First-principles data

Compound, System, Method, Remark, Result
bare molybdenum(110), "reaction MoO2Cl2 → MoO2Cl* + Cl* at a full inhibitor layer of iodoethane (bound by EtI → C2H5* + I*; 2.6 per nm²), 1.54 nm² cell, gas at 10 Pa", transition-state theory on rev-vdW-DF2//r²SCAN+rVV10, "not checked against measurements; a higher saddle may lie on the way; from a constrained structure, not a true saddle; the inhibitors move aside, over an unknown barrier; with estimated vibrations", log10[k(400 °C)/s⁻¹] for the adsorbed precursor state reacting 12.6; log10 of the backward rate constant (s⁻¹) at 400 °C 8.6; log10 γ (γ = reaction probability per collision) at 400 °C 0.0
OH-terminated amorphous Al2O3 (7.2 OH nm⁻²), "reaction [C7H5O2]* + MoCl5 → Cl* + [C7H5O2]MoCl4* at a full inhibitor layer of benzoic acid (bound by PhCOOH + OH* → C7H5O2* + H2O; 4.5 per nm²), less one molecule per cell,, 1.11 nm² cell, gas at 10 Pa", transition-state theory on rev-vdW-DF2//r²SCAN+rVV10, "not checked against measurements; from a constrained structure, not a true saddle; one patch of a glass that a learned potential made; the slab has a lower form; with estimated vibrations", log10[k(400 °C)/s⁻¹] for the adsorbed precursor state reacting -4.4
"methylated amorphous SiO2 as a model for SiOCH, with 2.8 Si–CH3 nm⁻² and 1.4 OH nm⁻²", "reaction PhPO3H2 → C6H6O3P* + H* (by O-H scission, opening one of the surface's Si-O bonds; PhPO3H2 = phenylphosphonic acid), 1.45 nm² cell, gas at 10 Pa", transition-state theory on ωB97M-V//r²SCAN+rVV10, r2SCAN+rVV10 missed its lab check on sticking probabilities; a lower path may exist; one patch of a glass that a learned potential made; the slab may have a lower form; with estimated vibrations, log10[k(250 °C)/s⁻¹] for the adsorbed precursor state reacting -4.3
amorphous Si3N4 with 4.3 NH2 and 4.3 NH per nm², "reaction N-H* + Hf(NMe2)4 → N-Hf(NMe2)3* + HNMe2 (Hf(NMe2)4 = tetrakis(dimethylamido)hafnium) at a full inhibitor layer of octylphosphonic acid (bound by OctPO3H2 + NH2* → PC8H18O3* + NH3; 4.3 per nm²), 1.16 nm² cell, gas at 10 Pa", transition-state theory on rev-vdW-DF2//r²SCAN+rVV10, "not checked against measurements; from a constrained structure, not a true saddle; its edge-sharing tetrahedra may be unusually reactive; one patch of a glass that a learned potential made; other bonds change too; the slab has a lower form; with estimated vibrations", log10[k(250 °C)/s⁻¹] for the adsorbed precursor state reacting -113.4
Si(100)-(2×1):H with one H per dimer atom, "reaction Si-H* + Mo(NtBu)2(NMe2)2 → Si-NMe2* + MoH(NtBu)2(NMe2) (Mo(NtBu)2(NMe2)2 = bis(tert-butylimido)bis(dimethylamido)molybdenum), 2.36 nm² cell, gas at 10 Pa", transition-state theory on optB88-vdW//r²SCAN+rVV10, r2SCAN+rVV10 missed its lab check on sticking probabilities; a lower path may exist; with estimated vibrations, log10[k(250 °C)/s⁻¹] for the adsorbed precursor state reacting 4.7
amorphous MoO3 with 4.1 OH per nm² (a model of molybdenum's native oxide), "reaction [C2H3O2]* + MoCl5 → Cl* + [C2H3O2]MoCl4* at a full inhibitor layer of acetic acid (bound by AcOH + OH* → C2H3O2* + H2O; 4.1 per nm²), less one molecule per cell,, 1.46 nm² cell, gas at 10 Pa", transition-state theory on optB88-vdW//r²SCAN+rVV10, not checked against measurements; an unconfirmed saddle; one patch of a glass that a learned potential made; the reference layer relaxed to a lower form; with estimated vibrations, log10[k(400 °C)/s⁻¹] for the adsorbed precursor state reacting 2.7
bare tungsten(110), "reaction Hf(MeCp)2Me(OMe) → Hf(MeCp)2(OMe)* + Me* (Hf(MeCp)2Me(OMe) = methoxo(methyl)bis(methylcyclopentadienyl)hafnium) at a full inhibitor layer of butanethiol (bound by BuSH → C4H9S* + ½ H2; 6.1 per nm²), less one molecule per cell,, 1.48 nm² cell, gas at 10 Pa", transition-state theory on optB88-vdW//r²SCAN+rVV10, "not checked against measurements; from a constrained structure, not a true saddle; the reference layer relaxed to a lower form; with estimated vibrations", log10[k(250 °C)/s⁻¹] for the adsorbed precursor state reacting -44.3
bare Cu(111), "reaction Ru(tmm)(CO)3 → Ru(tmm)(CO)2* + CO* (Ru(tmm)(CO)3 = tricarbonyl(trimethylenemethane)ruthenium) at a full inhibitor layer of imidazole (bound by imidazole → C3H3N2* + ½ H2; 6.1 per nm²), less one molecule per cell,, 1.48 nm² cell, gas at 10 Pa", transition-state theory on optB88-vdW//r²SCAN+rVV10, not checked against measurements; an unconfirmed saddle; with estimated vibrations, log10[k(250 °C)/s⁻¹] for the adsorbed precursor state reacting -5.3
bare ruthenium(0001), "reaction [C5H14NSi]* + Hf(OiPr)4 → OiPr* + [C5H14NSi]Hf(OiPr)3* (Hf(OiPr)4 = tetraisopropoxohafnium) at a full inhibitor layer of (dimethylamino)trimethylsilane (bound by SiMe3(NMe2) → SiC5H14N* + ½ H2; 1.9 per nm²), 1.57 nm² cell, gas at 10 Pa", transition-state theory on rev-vdW-DF2//r²SCAN+rVV10, not checked against measurements; an unconfirmed saddle; with estimated vibrations, log10[k(250 °C)/s⁻¹] for the adsorbed precursor state reacting -9.5
bare TiN(100) slab, "reaction Ru(cymene)(chd) → Ru(chd)* + cymene* (Ru(cymene)(chd) = (1,3-cyclohexadiene)(p-cymene)ruthenium) at a full inhibitor layer of acetic acid (bound by AcOH → C2H3O2* + ½ H2; 5.6 per nm²), less one molecule per cell,, 1.78 nm² cell, gas at 10 Pa", transition-state theory on optB88-vdW//r²SCAN+rVV10, "not checked against measurements; from a constrained structure, not a true saddle; with estimated vibrations", log10[k(250 °C)/s⁻¹] for the adsorbed precursor state reacting -35.6
OH-terminated amorphous HfO2 (6.7 OH nm⁻²), "reaction O-H* + MoO2Cl2 → O-MoO2Cl* + HCl at a full inhibitor layer of 3-hexyne (bound by hexyne + H* → C6H11*; 2.5 per nm²), less one molecule per cell,, 1.19 nm² cell, gas at 10 Pa", transition-state theory on optB88-vdW//r²SCAN+rVV10, "not checked against measurements; from a constrained structure, not a true saddle; one patch of a glass that a learned potential made; with estimated vibrations", log10[k(400 °C)/s⁻¹] for the adsorbed precursor state reacting 13.0; log10 of the backward rate constant (s⁻¹) at 400 °C 11.3; log10 γ (γ = reaction probability per collision) at 400 °C 0.0
wurtzite CoO(0001) with 5.7 bridging OH per nm² (a model of native cobalt oxide), "reaction O-H* + Ru(cymene)(chd) → O-Ru(chd)(cymene·H)* (Ru(cymene)(chd) = (1,3-cyclohexadiene)(p-cymene)ruthenium), 1.40 nm² cell, gas at 10 Pa", transition-state theory on HSE06-D3(BJ)//r²SCAN+rVV10, r2SCAN+rVV10 missed its lab check on sticking probabilities; a lower path may exist; with estimated vibrations, log10[k(250 °C)/s⁻¹] for the adsorbed precursor state reacting -8.5
hydroxylated (0001) surface of wurtzite ZnO with 5.6 bridging OH groups per nm², "reaction Hf(NMe2)4 → Hf(NMe2)3* + NMe2* (Hf(NMe2)4 = tetrakis(dimethylamido)hafnium) at a full inhibitor layer of aniline (bound by aniline + OH* → C6H6N* + H2O; 4.9 per nm²), 1.44 nm² cell, gas at 10 Pa", transition-state theory on HSE06-D3(BJ)//r²SCAN+rVV10, "not checked against measurements; from a constrained structure, not a true saddle; the polar slab has an unscreened field; with estimated vibrations", log10[k(250 °C)/s⁻¹] for the adsorbed precursor state reacting -69.8